Simulation summary

| formula | symmetry | functional | result |
|---|---|---|---|
| orthorhombic BaSrZr2O6 | Amm2, no. 38 | PBE0@PBE | calculated direct band gap 6.175 eV |
| cubic MgCNi3 | Pm-3m, no. 221 | AM05 | density of states within about 0.2 eV of the Fermi energy 0.883 states/eV per atom |